First-principles data

Within r2SCAN+rVV10, the (110) surface of CdZnTe2 [I-42d] is found to have a specific surface energy of 0.40 J/m^2.